DFT results

## tetragonal Cs2GeI2Cl4 (I4/mmm)
HSE06, with r2SCAN's spin-orbit correction results
calculated energy gap of the photodiode's absorbing layer: 1.57 eV

## hexagonal LuYO3 (P63/mmc)
HSE06, with r2SCAN's spin-orbit correction results
calculated energy gap of the photodiode's absorbing layer: 4.72 eV

## tetragonal Ba4Hf3O10 (I4/mmm)
HSE06, with r2SCAN's spin-orbit correction results
calculated energy gap of the photodiode's absorbing layer: 5.15 eV

## Hg3ZrS2Cl6 (P21/c), wavelength: 266, thickness: 1000, diameter: 30, bias: 2, gap: HSE06, bands: hse06
HSE06, with r2SCAN's spin-orbit correction results
calculated energy gap of the photodiode's absorbing layer: 3.90 eV

## orthorhombic Mg3CdO4 (Cmmm)
HSE06, with r2SCAN's spin-orbit correction results
calculated energy gap of the photodiode's absorbing layer: 4.02 eV

## stannite-type Cu2ZnSiTe4, wavelength: 980, thickness: 1500, diameter: 30, bias: 3, gap: G0W0, bands: hse06
G0W0@r2SCAN, with r2SCAN's spin-orbit correction results
calculated energy gap of the photodiode's absorbing layer: 0.73 eV

## monoclinic Mg2ZnTe3 (Cc)
HSE06, with r2SCAN's spin-orbit correction results
calculated energy gap of the photodiode's absorbing layer: 2.68 eV

## kesterite Ag2ZnSnTe4
HSE06, with r2SCAN's spin-orbit correction results
calculated energy gap of the photodiode's absorbing layer: 0.70 eV

## orthorhombic Ac3AlS6 (Cmc21)
HSE06, with r2SCAN's spin-orbit correction results
calculated energy gap of the photodiode's absorbing layer: 3.34 eV

## NaInS2 (R-3m), wavelength: 250, thickness: 2000, diameter: 50, bias: 3, gap: HSE06, bands: semilocal
HSE06, with r2SCAN's spin-orbit correction results
calculated energy gap of the photodiode's absorbing layer: 2.81 eV

## orthorhombic Ca2ZrO4 (Pbam)
HSE06, with r2SCAN's spin-orbit correction results
calculated energy gap of the photodiode's absorbing layer: 5.47 eV

## monoclinic Mg2HgTe3 (Cc)
HSE06, with r2SCAN's spin-orbit correction results
calculated energy gap of the photodiode's absorbing layer: 1.78 eV

## orthorhombic Sr7SiN6 (Pbcn)
HSE06, with r2SCAN's spin-orbit correction results
calculated energy gap of the photodiode's absorbing layer: 2.20 eV

## ScGaO3 (P63cm)
HSE06, with r2SCAN's spin-orbit correction results
calculated energy gap of the photodiode's absorbing layer: 4.99 eV

## BaYCuSe3 (Cmcm)
HSE06, with r2SCAN's spin-orbit correction results
calculated energy gap of the photodiode's absorbing layer: 1.79 eV

## ScTeBr (Pmmn)
HSE06, with r2SCAN's spin-orbit correction results
calculated energy gap of the photodiode's absorbing layer: 1.27 eV